Calculated properties

ωB97M-V//ωB97X-D3(BJ) run on bimolecular gas-phase abstraction step H + MoI4 → MoI3 + HI (remark: this method missed its lab check on activation energies; a lower saddle may exist) finished: enthalpy of activation at 298 K relative to the separated reactants on the quartet path = -68.2 kJ mol⁻¹